Within PBEsol on HSE06 geometries, a rhodium-on-zirconium substitution in baddeleyite (ZrO₂) (charge 0, spin 1/2, about C1 symmetry, nucleus: Rh with 6 O at 1.90 to 2.21 Å, part of the defect and with the most spin) (remark: transition-metal guests' couplings missed their lab check; the orbital term is left out, and may be large) is found to have a Fermi contact hyperfine coupling of ¹⁰³Rh of 26.0 MHz and an anisotropic ¹⁰³Rh hyperfine constant b (A∥ = a + 2b) of 20.9 MHz.
A rhodium-on-titanium substitution in rutile (TiO₂) (charge +1, spin 1, about Cs symmetry, nucleus: Rh with 6 O at 1.82 to 1.99 Å, part of the defect and with the most spin) was studied in PBEsol on HSE06 geometries (remark: transition-metal guests' couplings missed their lab check; the orbital term is left out, and may be large), where its Fermi contact hyperfine coupling of ¹⁰³Rh equals 22.6 MHz and its anisotropic ¹⁰³Rh hyperfine constant b (A∥ = a + 2b) equals -8.77 MHz.